Simulation summary

Q: What does r²SCAN give for ScZr2TiO in P4/mmm?
A: The magnetization M is 0.00 μ_B/atom.

Task: estimate the r²SCAN result for clinopyroxene MgGeO3 in C2/c.
Answer: electron effective mass m* 0.39 m0